DFT results

compound  symmetry  theory  bulk modulus [GPa]
YNi2GeSb  I4mm  hybrid DFT (HSE06)  116